{"formula": "Zn4CdSe5", "sg": "R3m", "case": "Se_Cd, in the growth environment that most promotes this defect", "xc": "r2SCAN with HSE06 band edges", "ΔH_f (E_F = E_VBM + E_g/2) [eV]": 1.23}
{"formula": "Zn3CdSe4", "sg": "P-4m2", "case": "(114) facet, terminated by Zn3CdSe4 over Zn3CdSe4", "xc": "r2SCAN+rVV10", "displacement of surface zinc atoms away from the middle of the slab [Å]": -0.51, "displacement of surface cadmium atoms away from the middle of the slab [Å]": -0.41}
{"formula": "BiCrO3", "sg": "Pnma", "case": "(010) surface, ending in half a plane of BiO over O, from the bulk band edges", "xc": "r2SCAN+U", "conduction band minimum below the vacuum level [eV]": 2.0}
{"formula": "BaSb2O6", "sg": "P-31m", "case": "Mo_Sb", "xc": "r2SCAN with HSE06 band edges", "free-to-bound emission linewidth at 300 K (hole capture in charge state 0) [eV]": 0.63}
{"formula": "Cr0.25Si0.75Se2", "sg": "P2_1/c", "case": "random solid solution", "xc": "r2SCAN+rVV10", "mean nearest-neighbour Si–Se distance [Å]": 2.29, "mean nearest-neighbour Cr–Se distance [Å]": 2.33}
{"formula": "tetragonal perovskite TiSnO3", "sg": "P4mm", "case": "(100) surface, ending in half a plane of SnO over TiO2, from the bulk band edges", "xc": "r2SCAN", "E_vac − E_VBM [eV]": 4.7}
{"formula": "Bi2(SeO3)3", "sg": "P21/c", "case": "F on O's site, site 4e at 0.06 0.05 0.43", "xc": "DD-RSH-CAM", "remark": "further charges may be stable", "transition level (+/-) above E_v [eV]": 3.51, "transition level (+/-) below E_c [eV]": 2.35}
{"formula": "delafossite-type TaCuN2", "case": "(01-18) facet, terminated by N over CuTa", "xc": "r2SCAN", "mean in-plane tensile surface stress [N/m]": 1.2}
{"formula": "Al3Ba3As5", "sg": "R-3c", "case": "As_Al, Wyckoff position 36f (0.03, 0.48, 0.05)", "xc": "r2SCAN+rVV10 with HSE06 band edges", "free-to-bound emission linewidth at 300 K (hole capture in charge state -1) [eV]": 0.37}
{"formula": "cubic ThO2", "case": "(111) facet, terminated by O over Th, from the bulk band edges", "xc": "r2SCAN", "conduction band minimum below the vacuum level [eV]": 1.4}
{"formula": "ZnMgS2", "sg": "P-4m2", "case": "(001) facet, terminated by a half-occupied layer of Zn over S, from the bulk band edges", "xc": "HSE06", "E_vac − E_VBM [eV]": 6.8}
{"formula": "Al2Eu3P4", "sg": "C2/c", "case": "(001) facet, terminated by Al over P", "xc": "r2SCAN", "WF [eV]": 4.0}
{"formula": "C18H15CrNO3", "sg": "P-1", "case": "Cl_O, 2i site at (0.41, 0.1, 0.03)", "xc": "r2SCAN+rVV10 with HSE06 band edges", "donor level (+/0) above E_v [eV]": 1.51, "donor level (+/0) below E_c [eV]": 2.47, "acceptor level (0/-) above E_v [eV]": 3.41, "acceptor level (0/-) below E_c [eV]": 0.57}
{"formula": "wurtzite BeO", "case": "Mg_Be, in the growth environment that most promotes this defect", "xc": "r2SCAN with HSE06 band edges", "remark": "further charges may be stable", "ΔH_f (E_F = E_VBM + E_g/2) [eV]": 1.33}
{"formula": "MgBaAsF", "sg": "P4/nmm", "case": "v_F, in the growth environment that most promotes this defect", "xc": "r2SCAN with HSE06 band edges", "remark": "further charges may be stable", "charge-state +1 formation energy (E_F at the VB maximum) [eV]": -1.27}
{"formula": "La5N4F", "sg": "Immm", "case": "(013) facet, terminated by F over La", "xc": "r2SCAN", "WF [eV]": 2.9}
{"formula": "Zn8Se7S", "sg": "F-43m", "case": "vacancy-mediated Zn self-diffusion, ion charge: 2, path: the easiest", "xc": "HSE06 on a learned potential's paths", "migration energy barrier [eV]": 1.15}
{"formula": "CaGeSiO5", "sg": "C2/c", "case": "(011) facet, terminated by O over 2 O and CaO, from the bulk band edges", "xc": "r2SCAN", "E_vac − E_VBM [eV]": 7.3}
{"formula": "TbBi2O4Br", "sg": "P4/mmm", "case": "Zr on Tb's site", "xc": "r2SCAN with HSE06 band edges", "remark": "4f levels left out", "donor level (+/0) above E_v [eV]": 2.27, "donor level (+/0) below E_c [eV]": 0.01}
{"formula": "monoclinic HfO2", "sg": "P21/c", "case": "In on Hf's site next to Mg on Hf's site", "xc": "PBE0", "remark": "the host may rearrange around In_Hf–Mg_Hf(+2); the host may rearrange around In_Hf–Mg_Hf(+1)", "double donor level (2+/+) above E_v [eV]": 0.65}
{"formula": "phase II CsNO3", "case": "(11-20) facet, terminated by O over 2 O and Cs3N3O2, from the bulk band edges", "xc": "r2SCAN", "E_vac − E_VBM [eV]": 6.2}
{"formula": "HgZnS2", "sg": "P-4m2", "case": "S on Zn's site", "xc": "HSE06", "double donor level (2+/+) above E_v [eV]": 0.07, "double donor level (2+/+) below E_c [eV]": 1.47, "donor level (+/0) above E_v [eV]": 0.63, "donor level (+/0) below E_c [eV]": 0.91}
{"formula": "Ta5HfC4", "sg": "C2/m", "case": "(001) facet, terminated by Ta over C and Ta and, on the other side, terminated by Ta over Ta and C", "xc": "r2SCAN", "avg. surface energy γ_s [J/m2]": 3.28, "average tensile surface stress (τ_11 + τ_22)/2 [N/m]": 1.6}
{"formula": "LaMgNi4", "sg": "F-43m", "case": "(111) surface, ending in Mg over 3 Ni", "xc": "r2SCAN", "WF [eV]": 3.2}
{"formula": "PtLa4Te2S", "sg": "P2/m", "case": "(10-1) facet, terminated by La2TeS over La", "xc": "r2SCAN+rVV10", "WF [eV]": 2.5}
{"formula": "Sr3Ag2Al7", "sg": "R-3m", "case": "(0001) surface, ending in half a plane of Al over Sr", "xc": "r2SCAN", "γ_surf [J/m2]": 0.8}
{"formula": "diamond cubic Si", "sg": "Fd-3m", "case": "Bi on Si's site next to Ga on Si's site", "xc": "HSE06", "binding energy of the complex (> 0 is attractive) for Fermi energy at the valence band edge [eV]": 0.67, "binding energy of the complex (> 0 is attractive) for Fermi energy at mid-gap [eV]": 0.67, "binding energy of the complex (> 0 is attractive) for Fermi energy at the conduction band edge [eV]": 0.63, "binding energy of the complex (> 0 is attractive) for neutral defects [eV]": 1.77}
{"formula": "Ti7Ca2O16", "sg": "R-3", "case": "(0001) facet, terminated by 3 O over 3 Ti, from the bulk band edges", "xc": "r2SCAN", "conduction band minimum below the vacuum level [eV]": 4.6}
{"formula": "La2SiO5", "sg": "P21/c", "case": "interstitial La", "xc": "r2SCAN with HSE06 band edges", "free-to-bound emission linewidth at 300 K (hole capture in charge state +2) [eV]": 0.55}
{"formula": "BaSi2P2", "sg": "P4_2mc", "case": "Ge_P, in the growth environment that most promotes this defect", "xc": "r2SCAN with HSE06 band edges", "charge-state +1 formation energy (E_F at the VB maximum) [eV]": 1.30, "charge-state 0 formation energy (E_F at the VB maximum) [eV]": 1.16, "charge-state -1 formation energy (E_F at the VB maximum) [eV]": 1.77}
{"formula": "Ca3As4", "sg": "Fdd2", "case": "(101) facet, terminated by As over As and Ca, from the bulk band edges", "xc": "HSE06", "E_vac − E_VBM [eV]": 4.4}
{"formula": "Al10Au5Gd2Si2", "sg": "I4/mmm", "case": "(101) facet, terminated by Al over Au and Si", "xc": "r2SCAN", "mean in-plane tensile surface stress [N/m]": 0.9}